r2SCAN+rVV10 gives triclinic C₁₅H₁₆O₂S₂ in P-1 a valence-band separation E_v1 − E_v2 of 0.09 eV. r2SCAN+rVV10 predicts that monoclinic C₂₀H₁₄Te₂ in C2/c has a valence-band separation E_v1 − E_v2 of 0.00 eV. DFT-r2SCAN gives tetragonal ordered K₀.₂₅Na₀.₇₅H in I4/mmm a valence-band separation E_v1 − E_v2 of 0.24 eV. DFT-r2SCAN gives KNaLi2(SO4)2 in P212121 a valence-band separation E_v1 − E_v2 of 0.00 eV. DFT-r2SCAN gives La4OS4Cl2 in Cmc21 a valence-band separation E_v1 − E_v2 of 0.00 eV. r2SCAN+rVV10 predicts that monoclinic C₁₈H₇F₅ in C2/c has a valence-band separation E_v1 − E_v2 of 0.00 eV. DFT-r2SCAN gives CsBi(SeO4)2 in R-3 a valence-band separation E_v1 − E_v2 of 0.48 eV. r2SCAN+rVV10 gives Sr2SiSe2S2 in P21/m a valence-band separation E_v1 − E_v2 of 0.06 eV. DFT-r2SCAN gives hexagonal RaTcH₉ in P6₃/mmc a valence-band separation E_v1 − E_v2 of 0.00 eV. DFT-r2SCAN predicts that monoclinic Ga₄SnO₈ in C2/m has a valence-band separation E_v1 − E_v2 of 0.15 eV. DFT-r2SCAN predicts that monoclinic SnOF₂ in P2₁ has a valence-band separation E_v1 − E_v2 of 0.00 eV. r2SCAN+rVV10 predicts that orthorhombic Fr₂Cu₂TiTe₄ in C222 has a valence-band separation E_v1 − E_v2 of 0.29 eV. r2SCAN+rVV10 gives trigonal KPbDyBr₆ in P-31c a valence-band separation E_v1 − E_v2 of 0.00 eV. r2SCAN+rVV10 gives cubic Fr₂CuAsCl₆ in Fm-3m a valence-band separation E_v1 − E_v2 of 0.37 eV. r2SCAN+rVV10 predicts that monoclinic (H₃O)(H₂)Cl·2H₂O in Cc has a valence-band separation E_v1 − E_v2 of 0.00 eV. r2SCAN+rVV10 gives monoclinic RbK₂GaI₄ in P2/m a valence-band separation E_v1 − E_v2 of 0.63 eV. DFT-r2SCAN predicts that orthorhombic Na₂PdS₂ in Immm has a valence-band separation E_v1 − E_v2 of 0.43 eV. r2SCAN+rVV10 gives monoclinic C₇H₁₃IO₅ in C2 a valence-band separation E_v1 − E_v2 of 0.09 eV. DFT-r2SCAN gives β-NaFeO2-type LiGaSe₂ a valence-band separation E_v1 − E_v2 of 0.03 eV. DFT-r2SCAN gives trigonal ordered In₀.₅Ga₀.₅F₃ in P-31c a valence-band separation E_v1 − E_v2 of 0.00 eV. r2SCAN+rVV10 predicts that Cs4SeF2 in Cmcm has a valence-band separation E_v1 − E_v2 of 0.00 eV. r2SCAN+rVV10 gives rhombohedral KTl₂NdBr₆ in R3 a valence-band separation E_v1 − E_v2 of 0.11 eV. DFT-r2SCAN predicts that cubic MgTaOsAl in F-43m has a valence-band separation E_v1 − E_v2 of 0.00 eV. r2SCAN+rVV10 predicts that C14H12N6S2 in P-1 has a valence-band separation E_v1 − E_v2 of 0.01 eV. DFT-r2SCAN gives orthorhombic CaZnOS in Pca2₁ a valence-band separation E_v1 − E_v2 of 0.04 eV. r2SCAN+rVV10 predicts that KPbBiSe3 in P21/m has a valence-band separation E_v1 − E_v2 of 0.07 eV. DFT-r2SCAN gives monoclinic Na₄Sr₂SiP₄ in Cc a valence-band separation E_v1 − E_v2 of 0.00 eV. r2SCAN+rVV10 gives trigonal K₂SnAs₂Se₆ in P-3 a valence-band separation E_v1 − E_v2 of 0.08 eV. r2SCAN+rVV10 gives orthorhombic K₃Ga₃As₄ in Pnna a valence-band separation E_v1 − E_v2 of 0.00 eV. r2SCAN+rVV10 gives C18H12Cl2N2O in P-1 a valence-band separation E_v1 − E_v2 of 0.07 eV. r2SCAN+rVV10 predicts that monoclinic FeH₃C₄PO₄ in Cc has a valence-band separation E_v1 − E_v2 of 0.00 eV. r2SCAN+rVV10 predicts that monoclinic K₃LaBi₂S₆ in C2/m has a valence-band separation E_v1 − E_v2 of 0.11 eV.